{"compound": "CrGa4", "space_group": "Im-3m", "system": "r2SCAN structure", "method": "HSE06 + Boltzmann transport with a constant mean free path", "remark": "not checked against measurements; its Fermi surface is small, so slight doping could change this greatly", "transverse orbital magnetoresistance Δρ/ρ (averaged over three axes, with field times mean free path at 100 T nm) [%]": 4.4, "transverse orbital magnetoresistance Δρ/ρ (averaged over three axes, with field times mean free path at 1000 T nm) [%]": 190, "longitudinal orbital magnetoresistance Δρ/ρ (averaged over three axes, with field times mean free path at 100 T nm) [%]": 1.2, "longitudinal orbital magnetoresistance Δρ/ρ (averaged over three axes, with field times mean free path at 1000 T nm) [%]": 12}
{"compound": "ordered Mg0.75Hg0.25", "space_group": "R32", "system": "DFT-r2SCAN optimised crystal structure", "method": "PBEsol + Boltzmann transport with a constant mean free path", "remark": "not checked against measurements", "transverse orbital magnetoresistance Δρ/ρ (averaged over three axes, with field times mean free path at 100 T nm) [%]": 10, "transverse orbital magnetoresistance Δρ/ρ (averaged over three axes, with field times mean free path at 1000 T nm) [%]": 160, "longitudinal orbital magnetoresistance Δρ/ρ (averaged over three axes, with field times mean free path at 100 T nm) [%]": 5.6, "longitudinal orbital magnetoresistance Δρ/ρ (averaged over three axes, with field times mean free path at 1000 T nm) [%]": 65}